Simulation summary

With r2SCAN on HSE06 geometries, we obtain for silicon-site titanium (Ti_Si) in β-Si3N4 in P63/m (charge -2, spin 1, about Cs symmetry, nucleus: Ti with 5 N at 1.96 to 2.67 Å, part of the defect and with the most spin) (remark: transition-metal guests' couplings missed their lab check; much of the isotropic part may be the PAW potential's error; the orbital term is left out, and may be large; in a test radical the isotropic part was over 25% off the all-electron value) an isotropic HFCC of titanium-47 of 15.2 MHz.
Calculations on Al on Ti's site in rutile TiO2 in P42/mnm (charge 0, spin 1/2, about C1 symmetry, nucleus: Ti with 6 O at 1.84 to 2.17 Å, 2.17 Å from the atom with the most spin) with r2SCAN on HSE06 geometries (remark: in a test radical the isotropic part was over 25% off the all-electron value) yield an isotropic HFCC of titanium-47 of 3.59 MHz and a dipolar hyperfine constant T for ⁴⁷Ti (A∥ = a_iso + 2T) of -0.21 MHz.